{"compound": "c-diindium trioxide", "system": "complex formed by an aluminum atom occupying an indium lattice site and a nitrogen atom occupying an oxygen lattice site, charge +2, spin 1/2, on the In site with 6 O at a mean 2.19 Å, about C1 symmetry, nucleus: In with 5 O at 2.16 to 2.19 Å and 1 N at 2.53 Å, 2.53 Å from the atom with the most spin", "method": "r2SCAN on HSE06 geometries", "quadrupole coupling eQVzz/h of ¹¹⁵In [MHz]": 146, "net spin on the atom (in its Voronoi cell) [electrons]": -0.004}